First-principles data

[HSE06 on r2SCAN geometries] amorphous In-Zn oxide (In:Zn = 1:1), Zn atom (bonded to 4 O at 1.93 to 2.05 Å), defect-free, quenched sample 6 (remark: such values missed their lab check; a learned potential made the glass): zinc-67 quadrupolar coupling C_Q = 17.9 MHz
[HSE06 on r2SCAN geometries] a-In–Ga–Zn–O with cation ratio In:Ga:Zn = 1:3:6, Zn atom (bonded to 4 O at 1.94 to 2.11 Å), defect-free, quenched sample 8 (remark: such values missed their lab check; a learned potential made the glass): zinc-67 quadrupolar coupling C_Q = -25.1 MHz